{"compound": "La₄SbSi₂", "space_group": "I4̄2d", "method": "r²SCAN", "11 component of the elastic stiffness tensor in Voigt notation [GPa]": 94.2, "12 component of the elastic stiffness tensor in Voigt notation [GPa]": 28.4, "13 component of the elastic stiffness tensor in Voigt notation [GPa]": 30.8, "33 component of the elastic stiffness tensor in Voigt notation [GPa]": 109, "44 component of the elastic stiffness tensor in Voigt notation [GPa]": 25.5, "66 component of the elastic stiffness tensor in Voigt notation [GPa]": 23.0}
{"compound": "ScHf2ZrP4", "space_group": "P2/m", "method": "r²SCAN", "46 component of the elastic stiffness tensor in Voigt notation [GPa]": 40.5}
{"compound": "As₄BaPd₈", "space_group": "I4/m", "method": "r²SCAN", "16 component of the elastic stiffness tensor in Voigt notation [GPa]": 1.1}
{"compound": "Sc₅Se₄Te", "space_group": "Immm", "method": "r²SCAN", "44 component of the elastic stiffness tensor in Voigt notation [GPa]": 24.0, "55 component of the elastic stiffness tensor in Voigt notation [GPa]": 84.1, "66 component of the elastic stiffness tensor in Voigt notation [GPa]": 24.4}
{"compound": "V3Rh2Pt", "space_group": "P4/mmm", "method": "r²SCAN", "11 component of the elastic stiffness tensor in Voigt notation [GPa]": 433, "12 component of the elastic stiffness tensor in Voigt notation [GPa]": 78.6, "13 component of the elastic stiffness tensor in Voigt notation [GPa]": 169, "33 component of the elastic stiffness tensor in Voigt notation [GPa]": 395, "44 component of the elastic stiffness tensor in Voigt notation [GPa]": 130, "66 component of the elastic stiffness tensor in Voigt notation [GPa]": 49.3}
{"compound": "N₂ScZr", "space_group": "R3̄m", "method": "r²SCAN", "11 component of the elastic stiffness tensor in Voigt notation [GPa]": 469, "12 component of the elastic stiffness tensor in Voigt notation [GPa]": 115, "13 component of the elastic stiffness tensor in Voigt notation [GPa]": 128, "33 component of the elastic stiffness tensor in Voigt notation [GPa]": 451, "44 component of the elastic stiffness tensor in Voigt notation [GPa]": 177, "14 component of the elastic stiffness tensor in Voigt notation [GPa]": 9.2}
{"compound": "Ba₂O₈SrV₂", "space_group": "R3̄m", "method": "r²SCAN", "11 component of the elastic stiffness tensor in Voigt notation [GPa]": 114, "12 component of the elastic stiffness tensor in Voigt notation [GPa]": 54.0, "13 component of the elastic stiffness tensor in Voigt notation [GPa]": 59.8, "33 component of the elastic stiffness tensor in Voigt notation [GPa]": 175, "44 component of the elastic stiffness tensor in Voigt notation [GPa]": 33.1, "14 component of the elastic stiffness tensor in Voigt notation [GPa]": -2.6}
{"compound": "AsHgSbSn₃", "space_group": "P2₁/m", "method": "r2SCAN+rVV10", "46 component of the elastic stiffness tensor in Voigt notation [GPa]": 2.0}
{"compound": "Al₃GaIr₄", "space_group": "P4/mmm", "method": "r²SCAN", "11 component of the elastic stiffness tensor in Voigt notation [GPa]": 365, "12 component of the elastic stiffness tensor in Voigt notation [GPa]": 195, "13 component of the elastic stiffness tensor in Voigt notation [GPa]": 196, "33 component of the elastic stiffness tensor in Voigt notation [GPa]": 361, "44 component of the elastic stiffness tensor in Voigt notation [GPa]": 124, "66 component of the elastic stiffness tensor in Voigt notation [GPa]": 128}
{"compound": "BaIrAl2", "space_group": "R-3m", "method": "r²SCAN", "11 component of the elastic stiffness tensor in Voigt notation [GPa]": 177, "12 component of the elastic stiffness tensor in Voigt notation [GPa]": 50.7, "13 component of the elastic stiffness tensor in Voigt notation [GPa]": 21.8, "33 component of the elastic stiffness tensor in Voigt notation [GPa]": 110, "44 component of the elastic stiffness tensor in Voigt notation [GPa]": 15.8, "14 component of the elastic stiffness tensor in Voigt notation [GPa]": 12.0}
{"compound": "Ca₂Mg₄Zn₃", "space_group": "C2/m", "method": "r²SCAN", "11 component of the elastic stiffness tensor in Voigt notation [GPa]": 83.8, "12 component of the elastic stiffness tensor in Voigt notation [GPa]": 15.5, "13 component of the elastic stiffness tensor in Voigt notation [GPa]": 22.8, "22 component of the elastic stiffness tensor in Voigt notation [GPa]": 73.8, "23 component of the elastic stiffness tensor in Voigt notation [GPa]": 23.7, "33 component of the elastic stiffness tensor in Voigt notation [GPa]": 59.0}
{"compound": "Zn₂P₄O₁₂·8H₂O", "space_group": "P1̄", "method": "r²SCAN", "44 component of the elastic stiffness tensor in Voigt notation [GPa]": 14.2, "55 component of the elastic stiffness tensor in Voigt notation [GPa]": 21.1, "66 component of the elastic stiffness tensor in Voigt notation [GPa]": 20.2, "14 component of the elastic stiffness tensor in Voigt notation [GPa]": -0.1, "15 component of the elastic stiffness tensor in Voigt notation [GPa]": -5.4, "16 component of the elastic stiffness tensor in Voigt notation [GPa]": -7.0}
{"compound": "Br₆Pb₂Pd", "space_group": "P2₁/c", "method": "r2SCAN+rVV10", "44 component of the elastic stiffness tensor in Voigt notation [GPa]": 18.0, "55 component of the elastic stiffness tensor in Voigt notation [GPa]": 13.5, "66 component of the elastic stiffness tensor in Voigt notation [GPa]": 15.7, "15 component of the elastic stiffness tensor in Voigt notation [GPa]": -3.3, "25 component of the elastic stiffness tensor in Voigt notation [GPa]": 2.0, "35 component of the elastic stiffness tensor in Voigt notation [GPa]": 0.5}
{"compound": "MoS₄Se₂Te₂W₃", "space_group": "P3m1", "method": "r2SCAN+rVV10", "11 component of the elastic stiffness tensor in Voigt notation [GPa]": 203, "12 component of the elastic stiffness tensor in Voigt notation [GPa]": 51.7, "13 component of the elastic stiffness tensor in Voigt notation [GPa]": 11.2, "33 component of the elastic stiffness tensor in Voigt notation [GPa]": 50.7, "44 component of the elastic stiffness tensor in Voigt notation [GPa]": 15.8, "14 component of the elastic stiffness tensor in Voigt notation [GPa]": -0.2}
{"compound": "L12 Rh₃Ti", "method": "r²SCAN", "11 component of the elastic stiffness tensor in Voigt notation [GPa]": 380, "12 component of the elastic stiffness tensor in Voigt notation [GPa]": 189, "44 component of the elastic stiffness tensor in Voigt notation [GPa]": 180}
{"compound": "O₂SeY₂", "space_group": "P6₃/mmc", "method": "r²SCAN", "11 component of the elastic stiffness tensor in Voigt notation [GPa]": 197, "12 component of the elastic stiffness tensor in Voigt notation [GPa]": 86.7, "13 component of the elastic stiffness tensor in Voigt notation [GPa]": 71.1, "33 component of the elastic stiffness tensor in Voigt notation [GPa]": 219, "44 component of the elastic stiffness tensor in Voigt notation [GPa]": 72.5}